| compound | system | method | remark | result |
|---|---|---|---|---|
| the reaction NH3* → NH2* + H* on Rh(111) precovered with 1.3 acac per nm² | 1.57 nm² cell, acac: acetylacetonate | rev-vdW-DF2 | not checked against measurements | ΔE_r (each adsorbed species calculated separately) 0.26 eV |
| tetragonal polymorph of Hf0.5Zr0.5O2 (P42/nmc) with germanium replacing 6.25% of the host cations | -3% biaxial strain relative to the polar phase's (001) plane, lowest-energy orientation for this phase, one Hf15Zr15Ge2O64 SQS cell | GGA-PBEsol | the same calculation in r2SCAN+rVV10 missed its lab check; the tetragonal cell is distorted, and is tetragonal only on average | direction-averaged clamped-strain static permittivity 27.7; mechanically clamped static dielectric constant in the film's thickness direction, with the fourfold axis in that direction 19.3; lowest eigenvalue of the clamped static dielectric tensor 19.2; ε_2^S (static, ε_1^S ≤ ε_2^S ≤ ε_3^S, principal values) 30.9; maximum principal static dielectric constant, strain-clamped 33.0 |
| gaseous TaF5(C2H4) | name: (ethylene)pentafluorotantalum | PBE0-D3(BJ)//ωB97X-D3(BJ) | not checked against measurements; DFT may falsely share the charge between the ion's pieces | AIE (cation is a loosely bound fragment complex) 10.04 eV |
| hydroxyl-covered α-Al2O3(0001) surface bearing 15.3 bridging OH groups nm⁻² | reaction O-H* + SiMe3(NMe2) → O-SiMe3* + HNMe2 (first ligand exchange), 1.37 nm² surface cell | HSE06-D3(BJ)//r2SCAN+rVV10 | not checked against measurements; the by-product is still bonded | energy of the adsorbed products relative to the separated reactants, before desorption 1.15 eV |